Simulation summary

zinc diphosphide (P6₃/mmc, #194), fixed HgP₂ cell by DFT-LDA → lowest optical phonon at the zone centre (negative if imaginary) -48.92 cm⁻¹
InGa₃P₃Sb (P3m1, #156), fixed InGa₃As₃Sb cell by HSE06 hybrid DFT → lowest optical phonon at the zone centre (negative if imaginary) 49.10 cm⁻¹